Simulation summary

NaC [#225] by PET-OMat-S (machine-learned potential) => energy relative to the I41/acd phase 2240 meV atom⁻¹